{"compound": "GeSi11", "space_group": "P-4m2, No. 115", "system": "+1.2% biaxial strain in the (001) plane", "method": "HSEsol", "calculated E_g^dir [eV]": 0.985}
{"compound": "Fe2Ge3", "space_group": "P-4c2, No. 116", "method": "MACE-MPA-0 (machine-learned potential)", "E_f [eV/atom]": -0.1}
{"compound": "Ga2SbBi", "space_group": "R3m", "method": "DFT-PBEsol", "remark": "without LO-TO splitting", "highest phonon wavenumber at q = 0 (without LO–TO splitting) [cm-1]": 205}
{"compound": "Sr3AlNbO7", "space_group": "I4mm", "method": "MACE-MPA-0 (machine-learned potential)", "c44 [GPa]": 65.28}
{"compound": "TiTaWCo9", "space_group": "P3m1, No. 156", "method": "DFT-PBEsol", "D(E) averaged from about 0.4 eV below to about 0.4 eV above E_F [states/eV per atom]": 1.070}
{"compound": "GaAl2BP4", "space_group": "Pm, No. 6", "system": "-2% biaxial strain in the (001) plane", "method": "DFT-PBE", "strain energy [meV per atom]": 7.666, "mean in-plane normal stress in the tension-positive convention [GPa]": -3.372}
{"compound": "sulvanite Cu3VS4", "method": "r2SCAN+D3(BJ)-ATM", "lowest Γ-point phonon frequency excluding acoustic modes (imaginary reported as negative) [cm-1]": 92.94, "orientationally averaged electronic relative permittivity ε_r,∞": 6.976, "orientationally averaged refractive index in the long-wavelength limit": 2.641, "refractive index difference n_e − n_o": 0.000}
{"compound": "Cs2Sr8Si3S5", "space_group": "Fmm2, No. 42", "method": "DFT-PBEsol", "remark": "doubtful", "D(E) averaged from about 0.4 eV below to about 0.4 eV above E_F [states/eV per atom]": 0.448}
{"compound": "CuZnNI", "space_group": "R3m, No. 160", "method": "DFT-PBE", "E_f [eV/atom]": 0.5}
{"compound": "MnZnPd2", "space_group": "Pmmm, No. 47", "system": "on the lattice of MnCoPd2", "method": "DFT-PBEsol", "magnetization M [Bohr magnetons per atom]": 1.1}
{"compound": "Pt3SSe5", "space_group": "P3m1", "system": "+3% biaxial strain in the (0001) plane", "method": "rev-vdW-DF2", "D(E) averaged from about 0.2 eV below to about 0.2 eV above E_F [states/eV per atom]": 0.235, "strain energy [meV per atom]": 19.25, "mean in-plane normal stress in the tension-positive convention [GPa]": 5.082}
{"compound": "ordered Sc0.5Ga0.5N", "space_group": "P3m1, No. 156", "method": "DFT-PBE", "calculated E_g^dir [eV]": 2.150}